DFT results

| Crystal | Symmetry | System | Theory | Remark | Electron band mass [mₑ] |
|---|---|---|---|---|---|
| ZrTiPt2Si2 | P-4m2 | - | r2SCAN | - | 0.55 |
| monoclinic As2Be | C2/c | ε_biax = +1.6% in the (001) plane, all other strains zero | PBEsol | doubtful: the gap is so narrow that the bands may be inverted | 0.10 |
| monoclinic AlGa2P3 | Cm | - | r2SCAN | doubtful | 0.29 |
| C20H16 | P-1 | at 1.5 GPa | HISS | doubtful | 3.27 |
| monoclinic FePTe | P21/c | - | PBEsol | - | 1.06 |
| rhombohedral Ag2Cl6NaSc | R3 | - | HSE06 | doubtful | 2.38 |
| Pb2TiO4 | I4/mmm | - | HSE06 | doubtful | 0.67 |
| 2H-S2Sn | P-3m1 | - | LDA | - | 0.42 |
| cubic BAs | F-43m | - | GLLB-SC | - | 0.29 |
| monoclinic Bi4S7Sn | Cm | uniaxial strain ε = -1.5% along [100] | WC | - | 0.25 |
| monoclinic As5Ga6P | C2 | - | r2SCAN | - | 0.06 |
| monoclinic Br2H4K3Rb3 | C2 | - | PBEsol+D3(BJ) | - | 0.62 |
| In7GaSe4S4 | P3m1 | at 1 GPa | SCAN+rVV10 | - | 0.17 |
| rhombohedral FeLa2LiO6 | R-3 | - | HISS | not the ground state | 1.50 |
| tetragonal CdPb6Se7 | I4/mmm | - | r2SCAN | doubtful | 0.20 |
| MgRh2S4 | Fd-3m | - | PBEsol | - | 0.34 |